Computed values

With BEEF-vdW on rev-vdW-DF2 geometries, we obtain for an ordered monolayer of the phosphonic acid C18H39O3P (R-PO(OH)2 → RPO3H* + ½ H2, R = octadecyl) on bare Co(0001) (3.17 molecules per nm², 1 per cell) (remark: not checked against measurements) a reaction energy per molecule (from the uncoated surface and the gas, negative if favourable) of -2.29 eV and a work function of the uncoated surface of 5.13 eV.